GGA-PBEsol predicts that K2IrCl2Br4(001) surface (C2/m) (5.8 Å film) has an electronic DOS in a window of about ±0.2 eV centered on the Fermi energy of 0.714 states/eV per atom, a spin polarization P close to the Fermi level of -72.87 % and a maximum site-projected spin moment of 0.535 Bohr magnetons. r²SCAN predicts that ZrTa4C5 (I4/mmm) has an electronic DOS in a window of about ±0.2 eV centered on the Fermi energy of 0.290 states/eV per atom. GGA-PBEsol gives MgZr2Rh (P4mm) an electronic DOS in a window of about ±0.2 eV centered on the Fermi energy of 0.475 states/eV per atom, a mean magnitude of the group velocity on the Fermi surface of 3.923 10⁵ m/s, a Voigt–Reuss–Hill shear modulus of 53.71 GPa, a Young's modulus E in the Hill approximation of 136.5 GPa, a C11 of 176.5 GPa and a C12 of 72.08 GPa. r²SCAN gives neutral antisite As on the Mg sublattice (As_Mg) (site 1 of 3) in CsMg3CdAs3 (Pmm2) (32-atom cell) a mean outward displacement of first-shell atoms from the defect site of 0.110 Å and a max. displacement of host atoms of 0.169 Å. HSE gives SrAgP(11-20) surface (P6_3/mmc) (6.5 Å film) a ⟨dNN⟩ of 2.677 Å, a film thickness (nucleus to nucleus) of 4.645 Å and a minimum interatomic distance of 2.449 Å. HSEsol predicts that BaCaGa2Si2 (P6_3/mmc) has an electronic DOS in a window of about ±0.4 eV centered on the Fermi energy of 0.336 states/eV per atom. r²SCAN gives Sc2In3 (P4/m) an atomic volume of 22.6 Å3/atom. r2SCAN-L gives Fe-site Ni (Ni_Fe) in TiFePt2 (P4/mmm) (1 in 8) (remark: doubtful: it includes the strain energy of another functional's geometry) a substitutional energy of -0.15 eV. GGA-PBEsol gives TiIrCoAl (P4mm) a lowest ω_opt(Γ) (< 0 if imaginary) of 153.2 1/cm. GGA-PBEsol predicts that Ti-site Zn (Zn_Ti) in beta-Al2TiO5 (1 in 6) has a substitutional energy of 8.82 eV. r2SCAN+D3(BJ) predicts that Sc2In4TeS7 (Pm) has an E_form of -1.14 eV per atom. GFN1-xTB (tight binding) predicts that a neutral vacant Mo site (Va_Mo) in WTiMo2S8 (Imm2) (24-atom cell) (remark: doubtful: the cell, or its vacuum, may be too small for this result) has an electronic DOS in a window of about ±0.4 eV centered on the Fermi energy of 0.537 states/eV per atom. r2SCAN-L predicts that Ag4Al (I4/m) has an electronic DOS in a window of about ±0.2 eV centered on the Fermi energy of 0.284 states/eV per atom. r2SCAN+D4 gives Zn-site Ag (Ag_Zn) (site 1 of 2) in BeZn3O4 (Pmn2_1) (1 in 12) a total spin magnetic moment of the cell of 1 Bohr magnetons and a maximum site-projected spin moment of 0.327 Bohr magnetons. GGA-PBEsol predicts that Nb-site Hf (Hf_Nb) (next to 7 Mo and 1 Nb) in Nb9Mo7 (Pm-3m) (1 in 18) has an electronic DOS in a window of about ±0.4 eV centered on the Fermi energy of 0.822 states/eV per atom. r²SCAN predicts that Ru substituting for V in V3Co (Pm-3n) (1 in 24) has a unit-cell parameter a of 4.618 Å, a mean distance between the dopant and its 14 nearest neighbours of 2.692 Å and a change in average atomic volume of 0.137 %.